First-principles data

With phonons alone in r2SCAN, at 300 K, we obtain for Ti2AlC MAX phase [P63/mmc] a mean free path of electrons at 300 K in r2SCAN of 15.7 nm.

Calculations on ZnCoS2 [I-42d] with r²SCAN yield a volume of 18.9 Å³ per atom.